Calculated properties

alpha-SnS in Pnma
functional: the Wannier-Mott model (on r2SCAN's masses and permittivity)
remark: by the Wannier-Mott model
binding energy Eb of the lowest singlet exciton (G₀W₀ bands): 0.0107 eV